Calculated properties

Q: What does DFT (r2SCAN) give for an ordered alloy formed by replacing 1 out of every 8 Si atoms with Sn in silicon (Si) in No. 227 (P-43m Si7Sn cell, zero net charge, [111] tensile loading, transverse and shear stresses relaxed)?
A: The lateral strain ε_lat normal to the plane containing the load axis and [1-10] at 15% longitudinal tensile strain is -1.7 %, the lateral strain ε_lat normal to the plane containing the load axis and [1-10] at 17.5% longitudinal tensile strain is -1.8 %, the lateral strain ε_lat normal to the plane containing the load axis and [1-10] at 20% longitudinal tensile strain is -1.9 % and the lateral strain ε_lat normal to the plane containing the load axis and [1-10] at 22.5% longitudinal tensile strain is -2.1 %.

Q: What does DFT (r2SCAN) give for carbon (C) in No. 227 (compression ∥ [111], all other σ_ij = 0)?
A: The [1-10] lateral strain at a longitudinal compressive strain of 0.8% is 0.0 %, the [1-10] lateral strain at a longitudinal compressive strain of 2% is 0.1 %, the [1-10] lateral strain at a longitudinal compressive strain of 4% is 0.2 %, the [1-10] lateral strain at a longitudinal compressive strain of 6% is 0.4 %, the [1-10] lateral strain at a longitudinal compressive strain of 8% is 0.5 % and the [1-10] lateral strain at a longitudinal compressive strain of 10% is 0.7 %.

Task: estimate the DFT (r2SCAN) result for molybdenum (Mo) in No. 229 (under [210] uniaxial tensile stress).
Answer: lateral strain ε_lat normal to the plane containing the load axis and [001] at 1% longitudinal tensile strain -0.4 %, lateral strain ε_lat normal to the plane containing the load axis and [001] at 2.5% longitudinal tensile strain -1.0 %, lateral strain ε_lat normal to the plane containing the load axis and [001] at 5% longitudinal tensile strain -1.8 %, lateral strain ε_lat normal to the plane containing the load axis and [001] at 7.5% longitudinal tensile strain -2.7 %, lateral strain ε_lat normal to the plane containing the load axis and [001] at 10% longitudinal tensile strain -3.6 % and lateral strain ε_lat normal to the plane containing the load axis and [001] at 12.5% longitudinal tensile strain -4.5 %

Q: What does DFT (r2SCAN) give for CoSi2 in Fm-3m (fluorite-type structure, under a constant hydrostatic tension of 2 GPa, in tension along [100], other stresses relaxed, stress and strain counted from the hydrostatic state) (remark: run without spin, though a magnetic state lies lower at the highest stress; past the first instability in r2SCAN)?
A: The transverse strain along [010] at 30% tensile strain is -7.6 %, the transverse strain along [010] at 32.5% tensile strain is -7.9 %, the transverse strain along [010] at 35% tensile strain is -8.2 %, the transverse strain along [010] at 37.5% tensile strain is -8.4 %, the transverse strain along [010] at 40% tensile strain is -8.6 % and the transverse strain along [010] at 42.5% tensile strain is -8.9 %.

Task: estimate the DFT (r2SCAN) result for nickel monoaluminide (NiAl) in No. 221 ([111] tensile test at a constant confining pressure of 8 GPa, other stresses relaxed, stress and strain measured from the hydrostatically compressed state) (remark: past the first instability in r2SCAN).
Answer: lateral strain ε_lat normal to the plane containing the load axis and [1-10] at 30% longitudinal tensile strain -6.1 % and lateral strain ε_lat normal to the plane containing the load axis and [1-10] at 32.5% longitudinal tensile strain -6.6 %

Q: What does DFT (r2SCAN) give for gallium arsenide (GaAs) in No. 216 ([100] tensile test at a constant confining pressure of 4 GPa, other stresses relaxed, stress and strain measured from the hydrostatically compressed state)?
A: The transverse strain along [010] at 1% tensile strain is -0.3 %, the transverse strain along [010] at 2.5% tensile strain is -0.8 %, the transverse strain along [010] at 5% tensile strain is -1.5 %, the transverse strain along [010] at 7.5% tensile strain is -2.2 %, the transverse strain along [010] at 10% tensile strain is -2.8 % and the transverse strain along [010] at 12.5% tensile strain is -3.3 %.

Task: estimate the DFT (r2SCAN) result for an ordered alloy formed by replacing 1 out of every 8 Ga atoms with Fe in gallium nitride (GaN) in No. 186 (wurtzite, charge-neutral Ga7FeN8 supercell, space group P3m1, uniaxial tension along [0001], other stress components relaxed).
Answer: transverse strain along [2-1-10] at 13.9% tensile strain -1.6 %, transverse strain along [2-1-10] at 15% tensile strain -1.5 %, transverse strain along [2-1-10] at 15.6% tensile strain -1.5 %, transverse strain along [2-1-10] at 16.2% tensile strain -1.4 % and transverse strain along [2-1-10] at 17.5% tensile strain -1.2 %

Task: estimate the DFT (r2SCAN) result for ruthenium (Ru) in No. 225 (under [100] uniaxial tensile stress).
Answer: lateral strain ε_lat normal to the plane containing the load axis and [010] at 1% longitudinal tensile strain -0.3 %, lateral strain ε_lat normal to the plane containing the load axis and [010] at 2.5% longitudinal tensile strain -0.8 % and lateral strain ε_lat normal to the plane containing the load axis and [010] at 5% longitudinal tensile strain -1.5 %

Q: What does DFT (r2SCAN) give for Al2O3 in R-3c (corundum-type structure, in tension along [0001], other stresses relaxed) (remark: past the first instability in r2SCAN)?
A: The transverse strain along [2-1-10] at 15% tensile strain is -1.6 %, the transverse strain along [2-1-10] at 17.5% tensile strain is -1.6 %, the transverse strain along [2-1-10] at 20% tensile strain is -1.4 %, the transverse strain along [2-1-10] at 21.2% tensile strain is -1.3 % and the transverse strain along [2-1-10] at 22.5% tensile strain is -1.0 %.

Task: estimate the DFT (r2SCAN) result for an ordered alloy with Sc on 1 of 8 Al sites in AlN in P63mc (wurtzite structure, neutral Al7ScN8 cell of symmetry P3m1, in tension along [0001], other stresses relaxed).
Answer: transverse strain along [2-1-10] at 1% tensile strain -0.2 %, transverse strain along [2-1-10] at 2.5% tensile strain -0.5 %, transverse strain along [2-1-10] at 5% tensile strain -1.0 %, transverse strain along [2-1-10] at 7.5% tensile strain -1.4 %, transverse strain along [2-1-10] at 10% tensile strain -1.6 % and transverse strain along [2-1-10] at 12.5% tensile strain -1.8 %

Task: estimate the DFT (r2SCAN) result for Al in Fm-3m (under a constant hydrostatic pressure of 8 GPa, in tension along [100], other stresses relaxed, stress and strain counted from the hydrostatic state) (remark: past the first instability in r2SCAN).
Answer: lateral strain ε_lat normal to the plane containing the load axis and [010] at 32.5% longitudinal tensile strain -4.9 %, lateral strain ε_lat normal to the plane containing the load axis and [010] at 35% longitudinal tensile strain -5.1 %, lateral strain ε_lat normal to the plane containing the load axis and [010] at 37.5% longitudinal tensile strain -5.3 %, lateral strain ε_lat normal to the plane containing the load axis and [010] at 40% longitudinal tensile strain -5.4 % and lateral strain ε_lat normal to the plane containing the load axis and [010] at 42.5% longitudinal tensile strain -5.6 %

Q: What does DFT (r2SCAN) give for an ordered alloy formed by replacing 1 out of every 2 Ge atoms with Sn in germanium (Ge) in No. 227 (F-43m GeSn cell, zero net charge, [111] tensile loading, transverse and shear stresses relaxed)?
A: The transverse strain along [1-10] at 1% tensile strain is -0.2 %, the transverse strain along [1-10] at 2.5% tensile strain is -0.4 %, the transverse strain along [1-10] at 5% tensile strain is -0.7 %, the transverse strain along [1-10] at 7.5% tensile strain is -1.0 %, the transverse strain along [1-10] at 10% tensile strain is -1.3 % and the transverse strain along [1-10] at 12.5% tensile strain is -1.5 %.

Task: estimate the DFT (r2SCAN) result for SiO2 in P3121 (α-quartz structure, in tension along [0001], other stresses relaxed).
Answer: lateral strain ε_lat normal to the plane containing the load axis and [2-1-10] at 1% longitudinal tensile strain -0.1 %, lateral strain ε_lat normal to the plane containing the load axis and [2-1-10] at 2.5% longitudinal tensile strain -0.3 %, lateral strain ε_lat normal to the plane containing the load axis and [2-1-10] at 5% longitudinal tensile strain -0.4 %, lateral strain ε_lat normal to the plane containing the load axis and [2-1-10] at 7.5% longitudinal tensile strain -0.5 %, lateral strain ε_lat normal to the plane containing the load axis and [2-1-10] at 10% longitudinal tensile strain -0.5 % and lateral strain ε_lat normal to the plane containing the load axis and [2-1-10] at 12.5% longitudinal tensile strain -1.2 %

Q: What does DFT (r2SCAN) give for Cu in Fm-3m (in tension along [110], other stresses relaxed)?
A: The transverse strain along [001] at 10% tensile strain is -10.0 %.

Q: What does DFT (r2SCAN) give for silicon nitride (Si3N4) in No. 176 (β-Si3N4 structure, uniaxial compression along [2-1-10], all other stress components relaxed) (remark: the structure may change to another form before the highest stress)?
A: The [0001] lateral strain at a longitudinal compressive strain of 14.5% is 2.9 %, the [0001] lateral strain at a longitudinal compressive strain of 14.8% is 2.9 %, the [0001] lateral strain at a longitudinal compressive strain of 15% is 3.0 %, the [0001] lateral strain at a longitudinal compressive strain of 15.2% is 3.1 %, the [0001] lateral strain at a longitudinal compressive strain of 15.5% is 3.1 % and the [0001] lateral strain at a longitudinal compressive strain of 15.8% is 3.2 %.

Q: What does DFT (r2SCAN) give for TiSi2 in Fddd (C54 structure, axes b < a < c, in tension along [001], other stresses relaxed) (remark: past the first instability in r2SCAN)?
A: The lateral strain ε_lat normal to the plane containing the load axis and [100] at 10% longitudinal tensile strain is -1.9 %, the lateral strain ε_lat normal to the plane containing the load axis and [100] at 12.5% longitudinal tensile strain is -2.3 %, the lateral strain ε_lat normal to the plane containing the load axis and [100] at 15% longitudinal tensile strain is -2.8 %, the lateral strain ε_lat normal to the plane containing the load axis and [100] at 17.5% longitudinal tensile strain is -3.1 %, the lateral strain ε_lat normal to the plane containing the load axis and [100] at 20% longitudinal tensile strain is -3.2 % and the lateral strain ε_lat normal to the plane containing the load axis and [100] at 22.5% longitudinal tensile strain is -3.3 %.